First-principles data

VCo2Ni in R-3m, (0001) surface, 12.0 Å film
functional: DFT-PBEsol
remark: doubtful
work function: 5.23 eV

InNi₂Y in P6₃/mmc, (10-10)-oriented surface, 11.3 Å film
functional: DFT-r2SCAN
D(E) averaged from about 0.2 eV below to about 0.2 eV above EF: 0.684 states/eV per atom

Cl₅CoLa₄ in C2/m, neutral chlorine monovacancy (V_Cl) (site 1 of 3), 30-atom cell
functional: DFT-r2SCAN
average outward breathing displacement of the defect's nearest neighbours: 0.091 angstrom
maximum host-atom displacement: 0.142 angstrom

beta-selenium(IV) oxide, substitutional iron impurity at the selenium site (Fe_Se) (site 2 of 2), 1 in 8
functional: GW (G₀W₀@r2SCAN)
calculated largest eigenvalue gap in the neighborhood of the Fermi level: 3.150 eV
calculated electronic gap between occupied and empty levels: 3.150 eV

ordered Hg₀.₇₅Zn₀.₂₅S, thin film exposing the (010) face, about 8 Å thick (on the ordered crystal's own axes)
functional: DFT-PBEsol
conduction band minimum below the vacuum level: 4.69 eV

Ti2Sn3S10 in P-3m1
functional: r2SCAN+D3(BJ)
lattice constant a: 3.568 angstrom
c: 29.29 angstrom

Pb₅SSe₂Te₂ in Immm, (010)-oriented surface, 9.3 Å film
functional: DFT-PBEsol
calculated lowest direct band-gap energy E_dir: 0.545 eV

Ba₃O₉ScTi₂ in P-3m1, neutral oxygen monovacancy (V_O) (next to 1 Sc and 1 Ti), 30-atom cell
functional: PBEsol+U
maximum spin magnetic moment on a single atom: 0.000 Bohr magnetons

Cd₅S₂SeTe₂ in Cm, (010)-oriented surface, 6.5 Å film
functional: HISS+SOC
calculated band gap: 2.60 eV

Cs2NbBr2I4 in I4/mmm, neutral Cs vacancy, 36-atom cell
functional: DFT-r2SCAN
average outward breathing displacement of the defect's nearest neighbours: 0.008 angstrom
maximum host-atom displacement: 0.080 angstrom

C₃Hf₂Nb in I4/mmm, (001)-oriented surface, 13.6 Å film
functional: DFT-r2SCAN
surface energy γ: 1.84 J/m²

AuCoO₂ in R-3m, (11-20)-oriented surface, 10.0 Å film
functional: r2SCAN+rVV10
maximum spin magnetic moment on a single atom: 2.627 Bohr magnetons

MgScSnZr₅ in Amm2
functional: HISS
volume: 22.6 Å³/atom

SnZnTe2, neutral Te vacancy (next to 3 Zn) in a sheet, 36-atom cell
functional: DFT-PBEsol
remark: doubtful
conduction band minimum below the vacuum level: 4.51 eV

tantalum tetrachloride in C2/m, neutral chlorine monovacancy (V_Cl) (site 1 of 3), 40-atom cell, Cl-rich
functional: DFT-PBEsol
remark: doubtful: it includes the strain energy of another functional's geometry
energy of formation: 4.22 eV

monoclinic indium vanadate in C2/m, substitutional titanium impurity at the indium site (Ti_In) (site 2 of 2), 1 in 4
functional: DFT-PBEsol
total spin moment per cell: 1 Bohr magnetons
maximum spin magnetic moment on a single atom: 0.277 Bohr magnetons

BaBi₂Li₂Sr in P-3m1
functional: PET-OMat-S (machine-learned potential)
bulk elastic modulus: 26 GPa

SnTe₃ in P4/mmm, (110)-oriented surface, 15.7 Å film
functional: MACE-MPA-0 (machine-learned potential)
surface energy γ: 0.17 J/m²

CrCsTe₂ in R-3m
functional: SevenNet-0 (machine-learned potential)
C44: 9.23 GPa
ν_VRH: 0.317
aggregate compressional wave velocity VP: 2.730 km s⁻¹
transverse sound velocity vt of the polycrystalline aggregate: 1.413 km s⁻¹
Debye temperature from elastic constants: 145.6 K

InAl3As2Sb2 in P3m1, (11-20) surface, 6.4 Å film
functional: DFT-r2SCAN
surface energy γ: 0.54 J/m²

ordered Cd₀.₂₅Zn₀.₇₅S in R3m, (11-20)-oriented surface, 9.6 Å film
functional: r2SCAN+D3(BJ)
conduction band minimum below the vacuum level: 3.64 eV

ordered SnS₁.₅Te₀.₅, substitutional niobium impurity at the tin site (Nb_Sn) (next to 4 S and 2 Te) in a sheet, 1 in 12
functional: N12
calculated largest eigenvalue gap in the neighborhood of the Fermi level: 0.362 eV
calculated electronic gap between occupied and empty levels: 0.000 eV

V3Ir in Fm-3m, (110) surface, 6.3 Å film
functional: DFT-HSE06
remark: doubtful: it includes the strain energy of another functional's geometry
surface energy γ: 3.23 J/m²

AgBiSr₂ in Fm-3m
functional: r2SCAN+D4
volume: 32.0 Å³/atom